{"compound": "LuScGe2O7", "space_group": "C2", "method": "DFT (LDA)", "remark": "doubtful: it includes the strain energy of another functional's geometry", "formation enthalpy [eV per atom]": -2.86}
{"compound": "CsRbK2MgAs2", "space_group": "R3m", "method": "DFT-HSE06", "formation enthalpy [eV per atom]": -0.46}
{"compound": "CaAu2Te2", "space_group": "P-3m1", "method": "optPBE-vdW", "formation enthalpy [eV per atom]": -0.63}
{"compound": "Mg2NbN3", "space_group": "C2/c", "method": "LDA+SOC", "remark": "doubtful: it includes the strain energy of another functional's geometry", "formation enthalpy [eV per atom]": -1.29}